Computed values

Formula  Space group  Case  Theory  Remark  Result
CaMgAsBr  Pmm2, no. 25  neutral missing Mg atom (VMg), supercell of 32 atoms  PBE  -  net μ_spin per cell 2 Bohr magnetons; largest local magnetic moment (spin contribution) 0.330 Bohr magnetons
Sn2S3Se  Ima2, no. 46  Fe dopant on a Sn site (FeSn) (next to 5 S and 1 Se), site fraction 1/8  LAK  -  net μ_spin per cell 2 Bohr magnetons; largest local magnetic moment (spin contribution) 2.216 Bohr magnetons
Ta3NbN4O4  Cm, no. 8  C dopant on a N site (CN) (next to 1 Nb and 1 Ta), 25% C-doped  SCAN  -  net μ_spin per cell 1 Bohr magnetons; largest local magnetic moment (spin contribution) 0.330 Bohr magnetons
Mg6CrZnO8  P4/mmm, no. 123  P dopant on an O site (PO) (next to 4 Mg and 2 Zn), site fraction 1/16  HSEsol  -  net μ_spin per cell 7 Bohr magnetons; largest local magnetic moment (spin contribution) 2.817 Bohr magnetons
GeSi5N8  I-4, no. 82  neutral missing N atom (VN) (next to 1 Ge and 2 Si), supercell of 28 atoms  LDA  -  net μ_spin per cell 0.999 Bohr magnetons; largest local magnetic moment (spin contribution) 0.269 Bohr magnetons
MgZnO2  P3m1  N substituting for O (site 4 of 6), 5.56% N  LDA  doubtful: the moment doesn't fit the electron count, so bands are partly filled on this k-mesh  net μ_spin per cell 0.839 Bohr magnetons; largest local magnetic moment (spin contribution) 0.392 Bohr magnetons
WMoSeTe3  P3m1, no. 156  neutral antisite W on the Se sublattice (WSe), supercell of 24 atoms  rev-vdW-DF2  -  net μ_spin per cell 0.008 Bohr magnetons; largest local magnetic moment (spin contribution) 0.002 Bohr magnetons
Li4GeS3O  Cmc21, no. 36  Ga dopant on a Ge site (GaGe), site fraction 1/4  PBE  doubtful  net μ_spin per cell 0.136 Bohr magnetons; largest local magnetic moment (spin contribution) 0.016 Bohr magnetons
Ba2PbTiO6  P4mm, no. 99  neutral missing Ti atom (VTi), supercell of 40 atoms  PBE  -  net μ_spin per cell 4 Bohr magnetons; largest local magnetic moment (spin contribution) 0.859 Bohr magnetons
Al2PAs  R3m  Zn substituting for Al (next to 4 As), 1 in 16  HSEsol  doubtful  net μ_spin per cell 0.000 Bohr magnetons; largest local magnetic moment (spin contribution) 0.000 Bohr magnetons
GeSiO4  I-4, no. 82  Ga dopant on a Si site (GaSi), site fraction 1/5  r2SCAN  -  net μ_spin per cell 1 Bohr magnetons; largest local magnetic moment (spin contribution) 0.192 Bohr magnetons
Cd6SSe4Te  P3m1  neutral Cd vacancy (site 6 of 6), 36-atom cell  revPBE+D3(BJ)  doubtful: the moment doesn't fit the electron count, so bands are partly filled on this k-mesh  net μ_spin per cell 0.609 Bohr magnetons; largest local magnetic moment (spin contribution) 0.195 Bohr magnetons
Mg2CdZnO4  P3m1  Cl substituting for O (next to 1 Mg and 3 Zn), 25% Cl  PBE0  doubtful  net μ_spin per cell 0.120 Bohr magnetons; largest local magnetic moment (spin contribution) 0.029 Bohr magnetons
K5Te3  P-1, no. 2  P dopant on a Te site (PTe) (10-fold site), site fraction 1/12  PBE  doubtful: the moment doesn't fit the electron count, so bands are partly filled on this k-mesh  net μ_spin per cell 2 Bohr magnetons; largest local magnetic moment (spin contribution) 1.203 Bohr magnetons
HfZrO4  Pmn21  neutral Zr vacancy, 24-atom cell  LDA  -  net μ_spin per cell 4 Bohr magnetons; largest local magnetic moment (spin contribution) 0.789 Bohr magnetons
AuBr  Fddd, no. 70  Se dopant on a Br site (SeBr), biaxial ε_∥ = +2% on (110), doping level 1/16  PBE+D3(BJ)  -  net μ_spin per cell 1 Bohr magnetons; largest local magnetic moment (spin contribution) 0.724 Bohr magnetons
SiO2  P6322, no. 182  N dopant on an O site (NO) (site 2 of 2), site fraction 1/24  r2SCAN  -  net μ_spin per cell 1 Bohr magnetons; largest local magnetic moment (spin contribution) 0.520 Bohr magnetons
WMoS2Se2  P3m1  As substituting for S (site 1 of 4), 1 in 12  PBE+D3(BJ)  doubtful  net μ_spin per cell 0.092 Bohr magnetons; largest local magnetic moment (spin contribution) 0.016 Bohr magnetons
In3Ga3As5Sb  P3m1, no. 156  neutral missing Ga atom (VGa) (site 2 of 3), supercell of 36 atoms  PBEsol  doubtful: the moment doesn't fit the electron count, so bands are partly filled on this k-mesh  net μ_spin per cell 0.704 Bohr magnetons; largest local magnetic moment (spin contribution) 0.043 Bohr magnetons
MgZn2S3  P3m1  neutral Mg vacancy (site 1 of 2), 36-atom cell  PBEsol  doubtful: the moment doesn't fit the electron count, so bands are partly filled on this k-mesh  net μ_spin per cell 1.251 Bohr magnetons; largest local magnetic moment (spin contribution) 0.183 Bohr magnetons
Hf2S3Se  P3m1  As substituting for S (site 3 of 3), 1 in 12  r2SCAN+D3(BJ)  doubtful  net μ_spin per cell 0.222 Bohr magnetons; largest local magnetic moment (spin contribution) 0.050 Bohr magnetons
chalcopyrite-type ZnGeP2  -  neutral missing P atom (VP), supercell of 32 atoms  LAK  -  net μ_spin per cell 1 Bohr magnetons; largest local magnetic moment (spin contribution) 0.152 Bohr magnetons
LaYTa2O8  P2  neutral Ta vacancy (site 2 of 2), 24-atom cell  PBE  -  net μ_spin per cell 1 Bohr magnetons; largest local magnetic moment (spin contribution) 0.211 Bohr magnetons
GeSi2N4  Pm  In substituting for Ge (site 1 of 2), 1 in 4  PBE  doubtful: the moment doesn't fit the electron count, so bands are partly filled on this k-mesh  net μ_spin per cell 0.689 Bohr magnetons; largest local magnetic moment (spin contribution) 0.172 Bohr magnetons
Sr2CaF6  P-3m1, no. 164  neutral missing Ca atom (VCa), supercell of 36 atoms  LDA  -  net μ_spin per cell 2 Bohr magnetons; largest local magnetic moment (spin contribution) 0.172 Bohr magnetons
Na2S  Pnma, no. 62  Cd dopant on a Na site (CdNa) (3-fold site), site fraction 1/16  PBE  doubtful  net μ_spin per cell 0.259 Bohr magnetons; largest local magnetic moment (spin contribution) 0.099 Bohr magnetons
Li2PdH4  I4/mmm, no. 139  neutral missing H atom (VH), supercell of 28 atoms  vdW-DF-C09  doubtful: the moment doesn't fit the electron count, so bands are partly filled on this k-mesh  net μ_spin per cell 0.886 Bohr magnetons; largest local magnetic moment (spin contribution) 0.291 Bohr magnetons
4H-SiC  P63mc, no. 186  N dopant on a C site (NC) (site 2 of 2), biaxial ε_∥ = -1% on (0001), doping level 1/16  PBE0  doubtful  net μ_spin per cell 0.500 Bohr magnetons; largest local magnetic moment (spin contribution) 0.007 Bohr magnetons
SbSBr  Pnma  Pb substituting for Sb, 12.5% Pb  PBE+D3  doubtful  net μ_spin per cell 0.403 Bohr magnetons; largest local magnetic moment (spin contribution) 0.050 Bohr magnetons
Ga3Al3As5Sb  P3m1, no. 156  neutral missing As atom (VAs) (site 2 of 5), supercell of 36 atoms  PBE+D3  doubtful: the moment doesn't fit the electron count, so bands are partly filled on this k-mesh  net μ_spin per cell 0.873 Bohr magnetons; largest local magnetic moment (spin contribution) 0.212 Bohr magnetons
Li3BiS3  R3c, no. 161  Pb dopant on a Bi site (PbBi), 25% Pb-doped  r2SCAN  -  net μ_spin per cell 1 Bohr magnetons; largest local magnetic moment (spin contribution) 0.179 Bohr magnetons
GaAl5P3As3  P3m1  neutral P interstitial, 48-atom cell  PBEsol  doubtful: two programs disagree under PBEsol  net μ_spin per cell 0.996 Bohr magnetons